CsTmSiS4 (space group P212121) by r²SCAN+rVV10 shifted to the HSE06 gap -> a-axis refractive index at 589 nm 2.25, index of refraction for b-polarized light (589 nm) 2.21, n_c(589 nm) 2.17
Br5FeKLi (space group C2/c, #15) by r²SCAN+U+rVV10 -> volume per atom 30 Å3/atom
ilmenite-type magnesium metastannate (space group R-3, #148) by r²SCAN -> Pugh's ratio B/G 1.89, longitudinal sound velocity v_L 6.97 km/s, transverse sound velocity 3.88 km/s, average speed of sound 4.32 km/s, Debye characteristic temperature 573 K, theoretical minimum κ_L 1.6 W/(m K)
C13H21NO2S2 (space group P2_1, #4) by r²SCAN+rVV10 -> conduction-band density-of-states effective mass 7.5 mₑ, effective conduction band density of states (300 K) 5.1e+20 cm^-3, energy separation between the two lowest conduction bands 0.00 eV, hole effective mass m_h* 16 mₑ, density of states effective mass of holes 14 mₑ, effective density of states at the valence band edge at 300 K 1.4e+21 cm^-3